Simulation summary

(102)-oriented K₂CuCl₅ surface [Pnma] by r2SCAN+rVV10 -> surface energy σ 0.24 J m⁻²